Computed values

formula	symmetry	theory	result
Sr3LaTe4	Cmmm	r2SCAN+rVV10	visible light transmission (VLT) through a 10 nm film 90 %; spectral width of the hyperbolic regime 0.00 eV; average interband ε₂ between 800 and 2500 nm 1.1
CaOBr2	Cm	DFT-r2SCAN	electron band mass 0.70 m_e
Mg4GaGe3	Pmm2	DFT-r2SCAN	main component Vzz of the EFG tensor at Ga -2.33 ×10²¹ V/m²; η of the EFG at Ga 0.23; Ga quadrupolar coupling magnitude 9.65 MHz; highest nuclear quadrupole resonance frequency of gallium 4.87 MHz
CaUNbO6	P-31c	DFT-HSE06	calculated energy gap 3.36 eV
C18H13Br3N2O	P-1	r2SCAN+rVV10	average Bader charge of C 0.16 e; average Bader charge of H 0.09 e; average Bader charge of O -1.22 e; average Bader charge of N -1.21 e; average Bader charge of Br -0.13 e
Ti4CBi2	I4/mmm	DFT-r2SCAN	calculated Eg^SOC 0.00 eV
Na2P2S6	P21/m	DFT-r2SCAN	energy offset between the first and second valence bands 0.00 eV
Ti3Fe2Co	P4/mmm	DFT-r2SCAN	interband part of Im ε(ω) at a photon energy of 0.5 eV 31; interband part of Im ε(ω) at a photon energy of 0.75 eV 19; interband part of Im ε(ω) at a photon energy of 1 eV 19; interband part of Im ε(ω) at a photon energy of 1.25 eV 19; interband part of Im ε(ω) at a photon energy of 1.5 eV 22; interband part of Im ε(ω) at a photon energy of 2 eV 27